| crystal | functional | remark | result |
|---|---|---|---|
| surface step Mo(CH2CHCHCH2)2* + O* → Mo(CH2CHCHCH2)* + CH2CHCH(CH2)O* on the (110) face of molybdenum | harmonic transition-state theory on r²SCAN+rVV10//rev-vdW-DF2 | the same calculation in rev-vdW-DF2 missed its lab check on barriers; a lower path, on which other bonds change too, may exist; the barrier may be too low, as DFT didn't follow the whole path; the barrier may be far too high, as the path may not begin at the reactant's lowest pose | log10 of the forward rate constant in s⁻¹ (200 °C, per site at unit coverages) -20.2; log10 of the forward rate constant in s⁻¹ (300 °C, per site at unit coverages) -14.3; log10 of the forward rate constant in s⁻¹ (400 °C, per site at unit coverages) -10.1; log10 of the backward rate constant in s⁻¹ (300 °C, per site at unit coverages) 2.6 |
| the reaction SiF3* → SiF2* + F* on Ni/Si-terminated NiSi(111) | harmonic transition-state theory on rev-vdW-DF2 | this method missed its lab check on barriers | log10 of the forward rate constant in s⁻¹ (200 °C) 5.9; log10 of the forward rate constant in s⁻¹ (300 °C) 7.0; log10 of the forward rate constant in s⁻¹ (400 °C) 7.8; log10 of the backward rate constant in s⁻¹ (300 °C, per site at unit coverages) 4.7 |